TaMnSi (P-62m); DFT (PBE); bulk modulus 204 GPa
calcium magnesium phosphide Ca₂MgP₂ (No. 62); G0W0 with the Wannier-Mott model (from r2SCAN) (remark: with the Wannier-Mott model standing in for that equation); calculated optical gap by G0W0 and the Bethe-Salpeter equation 2.55 eV
barium platinum telluride BaPtTe (No. 194); r2SCAN meta-GGA; formation energy -1.30 eV per atom
bismuth oxide (Bi₂O₃) (No. 45); r2SCAN+rVV10; density 9.11 g/cm³; energy above competing phases 19 meV/atom; cohesive energy 4.05 eV/atom [experiment: Bi2O3 (P21/c): cohesive energy = 1735.6 kJ/mol, or 3.5977 eV per atom (298 K, standard enthalpy of atomisation); Bi2O3 (monoclinic, P21/c): density = 9.04 g/cm³]